Simulation summary

1. Co3RuSi4 (space group R3), Ge-for-Si substitution (Ge_Si) (next to 6 Co, 1 Ru and 6 Si), site fraction 1/16: PBEsol lattice constant a 6.327 Å, lattice constant c 7.829 Å, mean distance from the doped site to its 13 nearest neighbours 2.614 Å, change in volume per atom 0.705 %
2. ordered In0.5Al0.5P0.5As0.5 (space group Pmm2), S-for-As substitution (S_As), 25% S substitution: PBE lattice constant a 4.068 Å, lattice constant b 4.115 Å, lattice constant c 5.923 Å, mean distance from the doped site to its 4 nearest neighbours 2.575 Å, change in volume per atom -0.193 %